First-principles data

At the HSE06 level, HgZn2S2Se (R3m) shows a calculated max. energy gap near EF of 1.001 eV and a calculated energy separation between the highest filled and lowest empty states of 1.001 eV.

At the r2SCAN+rVV10 level, Pt replacing Ni in Ni2Sc2O7 (Fd-3m) (substituted fraction x = 1/8) shows a calculated max. energy gap near EF of 0.706 eV and a calculated energy separation between the highest filled and lowest empty states of 0.706 eV.

At the r2SCAN50 level, Pb7S3Se3Te (Cm) shows a calculated max. energy gap near EF of 2.472 eV and a calculated energy separation between the highest filled and lowest empty states of 2.472 eV.

At the SCAN+rVV10 level, S replacing O (4-fold site) in Co4B6O13 (I-43m) (substituted fraction x = 1/26) (remark: not the ground state) shows a calculated max. energy gap near EF of 1.982 eV and a calculated energy separation between the highest filled and lowest empty states of 1.982 eV.